DFT results

Q: What does optB88-vdW//rev-vdW-DF2 give for CHOH adsorbed on Ru(10-15) precovered with 1.2 dmbd per nm² (1.69 nm² cell, dmbd: 2,3-dimethylbutadiene) (remark: the same calculation in rev-vdW-DF2 missed its lab check on clean surfaces; the clean surface's cell may differ in width)?
A: The weakening of adsorption relative to the clean surface (positive if weaker) is -0.12 eV.